Calculated properties

MgKF3 fluoroperovskite ((110) biaxial strain, ε = +0.5%) was studied in PBE, where its density equals 2.998 g/cm³, its mean distance to the nearest neighbour equals 2.192 Å, its shortest distance from Mg to its first shell of neighbours equals 2.025 Å, its longest distance from Mg to its first shell of neighbours equals 2.033 Å and its strain normal to the (110) plane equals -0.302 %. Measurements on unstrained MgKF3 (perovskite, Pm-3m) find a density of 3.15 g/cm³.
cubic Ca2Ge was studied in PBEsol, where its density equals 2.815 g/cm³, its mean distance to the nearest neighbour equals 3.082 Å, its lattice constant a equals 7.117 Å and its mean distance from the Ca site to its 4 nearest neighbours equals 3.082 Å.